With PBE, we obtain for tetragonal Al1 Ga1 N3 Sc1 (No. 107) a ΔHf of -0.95 eV per atom.